Calculated properties

formula, symmetry, case, method, result
Ta12MoO33, C2, interstitial Cu atom, "the study of a defect (r²SCAN, against HSE06's band edges)", "defect formation energy at mid-gap under the most favorable growth conditions -0.88 eV; Cu_i formation energy (EF at midgap, elemental Cu reference) -0.88 eV"
TaTe2Cl6, P-1, interstitial H atom, "the study of a defect (r²SCAN+rVV10, against HSE06's band edges)", defect formation energy at mid-gap under the most favorable growth conditions 0.17 eV
Ag2Al2TeS3, C2, interstitial H, "the study of a defect (r²SCAN, against HSE06's band edges)", defect formation energy at mid-gap under the most favorable growth conditions 1.56 eV
Hf2O2SeS, P21, N on the O site, "the study of a defect (r²SCAN, against HSE06's band edges)", defect formation energy at mid-gap under the most favorable growth conditions 0.45 eV
NaLiTe, Pnma, Sb on Te's site, "the study of a defect (r²SCAN+rVV10, against HSE06's band edges)", defect formation energy at mid-gap under the most favorable growth conditions 0.28 eV
RaSi5PN9, Pmn21, interstitial Cl, "the study of a defect (r²SCAN, against HSE06's band edges)", "defect formation energy at mid-gap under the most favorable growth conditions 5.40 eV; Cl_i formation energy (EF at midgap, elemental Cl reference) 2.27 eV"
Bi4GeS7, P-3m1, interstitial H atom, "the study of a defect (r²SCAN+rVV10, against HSE06's band edges)", defect formation energy at mid-gap under the most favorable growth conditions 0.74 eV
Mo3Sb5Te2, I4/mmm, interstitial H atom, "the study of a defect (r²SCAN+rVV10, against HSE06's band edges)", defect formation energy at mid-gap under the most favorable growth conditions 1.52 eV
Ac3AlSe6, Cmc21, As on the Se site, "the study of a defect (r²SCAN, against HSE06's band edges, with one trapped carrier's self-interaction removed)", defect formation energy at mid-gap under the most favorable growth conditions 0.85 eV
orthorhombic Cu2ZnSiSe4, -, interstitial H atom, "the study of a defect (r²SCAN, against HSE06's band edges)", defect formation energy at mid-gap under the most favorable growth conditions 1.76 eV
BaYCuSe3, Cmcm, interstitial H atom, "the study of a defect (r²SCAN, against HSE06's band edges)", defect formation energy at mid-gap under the most favorable growth conditions 1.89 eV; formation energy of interstitial H⁺ with the Fermi level at the valence band maximum 0.99 eV
KNa5As2, Immm, interstitial H atom, "the study of a defect (r²SCAN+rVV10, against HSE06's band edges)", defect formation energy at mid-gap under the most favorable growth conditions 0.50 eV
Sc2Ge2O7, Fd-3m, interstitial Cl, "the study of a defect (r²SCAN, against HSE06's band edges)", "defect formation energy at mid-gap under the most favorable growth conditions 7.90 eV; Cl_i formation energy (EF at midgap, elemental Cl reference) 6.70 eV"
Zn3BeO4, I-42m, interstitial Na atom, "the study of a defect (r²SCAN, against HSE06's band edges)", "defect formation energy at mid-gap under the most favorable growth conditions 2.12 eV; Na_i formation energy (EF at midgap, elemental Na reference) 1.45 eV"
WBSe3, R3m, interstitial H atom, "the study of a defect (r²SCAN+rVV10, against HSE06's band edges)", defect formation energy at mid-gap under the most favorable growth conditions 1.78 eV
Ac2GaAlO6, Fm-3m, vanadium on the Ga site, "the study of a defect (r²SCAN, against HSE06's band edges)", defect formation energy at mid-gap under the most favorable growth conditions -0.06 eV
(As4S5)(S8)3, P1, P on the S site, "the study of a defect (r²SCAN+rVV10, against HSE06's band edges)", defect formation energy at mid-gap under the most favorable growth conditions 1.69 eV
ZrRuTe, F-43m, interstitial H atom, "the study of a defect (r²SCAN+rVV10, against HSE06's band edges)", defect formation energy at mid-gap under the most favorable growth conditions 1.58 eV
ZnSiN2, I-42d, B on Si's site, "the study of a defect (r²SCAN, against HSE06's band edges)", defect formation energy at mid-gap under the most favorable growth conditions 2.35 eV
Zn2InPN4, Pmn21, Li on the Zn site, "the study of a defect (r²SCAN, against HSE06's band edges, with one trapped carrier's self-interaction removed)", defect formation energy at mid-gap under the most favorable growth conditions 0.97 eV
Hg2ZnS3, Cmc21, interstitial H atom, "the study of a defect (r²SCAN, against HSE06's band edges)", defect formation energy at mid-gap under the most favorable growth conditions 0.77 eV
beta-Bi2Ti4O11, -, interstitial Li atom, "the study of a defect (r²SCAN, against HSE06's band edges)", "defect formation energy at mid-gap under the most favorable growth conditions -0.57 eV; Li_i formation energy (EF at midgap, elemental Li reference) -3.05 eV"
GaAl3N4, Pmn21, interstitial Li atom, "the study of a defect (r²SCAN, against HSE06's band edges)", defect formation energy at mid-gap under the most favorable growth conditions 1.50 eV; interstitial formation energy at mid-gap (elemental reference) 0.96 eV
Be3Se2S, Cmc21, As on Se's site, "the study of a defect (r²SCAN+rVV10, against HSE06's band edges, with one trapped carrier's self-interaction removed)", defect formation energy at mid-gap under the most favorable growth conditions 0.25 eV